4H-SiC in P63mc, Ru on Si's site, 4H polytype, hexagonal (h) Si site, charge +1, 1 unpaired electron, no free-carrier scattering, averaged over directions by r²SCAN + T-matrix and Boltzmann transport (remark: this method missed its lab check on dopants that give free carriers; the defect's scattering is probably a little low; leaves out scattering by the defect's spin or reorientation; rough, as it's largely extrapolated to long waves; rough, as its electronic state depends on the k-points; sensitive to a small gap between the defect's levels) -> lattice part of the thermal conductivity at 300 K with 1 × 10²¹ defects per cm³ 61.1 W m-1 K-1
rhombohedral IGZO in R3m, lead on the zinc site, modeled as ordered, 1 x 10^20 defects per cm^3 of charge +2, ignoring phonon scattering by free carriers, mean over all directions by PBEsol (partly with r²SCAN force constants) + T-matrix and Boltzmann transport (remark: the same calculation in r2SCAN missed its lab check on dopants that give free carriers; the defect's scattering is probably a little low; the real, disordered material conducts heat much less well) -> LTC at 300 K with the defect modelled solely by changes in interatomic force constants 20.0 W m-1 K-1